First-principles data

We ran HSE on the (10$\bar{1}$0) surface plane of iridium platinum telluride IrPtTe$_6$ (R$\bar{3}$) (thickness t = 9.4 Å) and found that its work function Φ is 4.9 eV.